(20-1) WGeAs surface (space group C2/m) | DFT (r2SCAN) | surface energy 1.34 J/m²
(1-10) RuZr6O surface (space group P-1) | DFT (r2SCAN) | surface energy 1.85 J/m²
(0001) Ga4HgAs4Se surface (space group R3m) | r2SCAN+rVV10 | surface energy 0.74 J/m²
Na3Mn(CO3)(PO4) (sodium manganese carbonophosphate) (space group P21/m), (100) surface plane | r2SCAN+U+rVV10 | surface energy 0.64 J/m²